[harmonic transition-state theory on r2SCAN+rVV10//rev-vdW-DF2] the reaction SiOH* → OH* + Si* on Mo(110) (remark: the same calculation in rev-vdW-DF2 missed its lab check on barriers): 200 °C forward rate constant, log10(k/s⁻¹) = 1.9, 300 °C forward rate constant, log10(k/s⁻¹) = 3.6, 400 °C forward rate constant, log10(k/s⁻¹) = 4.9, log10 of the reverse rate constant in s⁻¹ at 300 °C, per site at unit coverages = 1.9
[harmonic transition-state theory on optB88-vdW//rev-vdW-DF2] CH3C(C)C(C)CH2* + O* -> CH2C(C)C(C)CH2* + OH* on Ru (10-15) (remark: the same calculation in rev-vdW-DF2 missed its lab check on barriers): log10 of the forward rate constant in site⁻¹ s⁻¹ at 200 °C and unit coverages = -2.5, log10 of the forward rate constant in site⁻¹ s⁻¹ at 300 °C and unit coverages = 0.1, log10 of the forward rate constant in site⁻¹ s⁻¹ at 400 °C and unit coverages = 2.0, log10 of the reverse rate constant in s⁻¹ at 300 °C, per site at unit coverages = 2.2